Simulation summary

Formula & Symmetry & System & Theory & Remark & Result \\
\hline
In-Ga-Zn oxide (amorphous, 2:3:1 metal atomic ratio) & - & In atom (bonded to 5 O; 3.16 Å from the defect) at an O vacancy holding one H (charge +1; as H on metal; the missing O was bonded to 1 In, 1 Ga and 1 Zn; nearest metals In at 1.7 Å, Zn at 2.1 Å, Ga at 2.4 Å, In at 3.2 Å and In at 3.4 Å) & HSE06 on r2SCAN geometries & such values missed their lab check, which had only other elements; a learned potential made the glass; includes a lasting rearrangement of the glass; the sign means little, as η is near 1 & quadrupole coupling C_Q of ¹¹⁵In -149 MHz \\
titanium (Ti) & P6₃/mmc, hexagonal & Zn on Ti's site at the I2 stacking fault on (0001) & DFT-r2SCAN & this method missed its lab check; this method probably overstates the magnetism & change in the fault energy per 1% of sites (estimated for a dilute random solution) -16.4 mJ/m² \\
SiO₂ (amorphous, low density) & - & reaction Si-O + HCl → Si-Cl + H-O of one molecule with one Si-O bond, product of attack on a representative 1.62 Å Si–O bond, attacked Si initially coordinated by 4 O, leaving O by 2 Si at 123° to that bond & r2SCAN+rVV10 & the glass is a bond-switching model & distance from the attacked Si to the leaving O 4.09 Å; distance from the attacked Si to the molecule's Cl 2.00 Å; distance from the molecule's Cl to the transferred H 3.54 Å; distance from the leaving O to the transferred H 0.97 Å \\
adsorbed MoO₂F₂ on Mo(110) with preadsorbed Si at 10.7 atoms/nm² & - & surface cell area 1.12 nm² & RPBE//rev-vdW-DF2 & the same calculation in rev-vdW-DF2 missed its lab check on clean surfaces; the surface itself rearranges; an adsorbed state may be short-lived & adsorption energy (negative if bound) -1.13 eV \\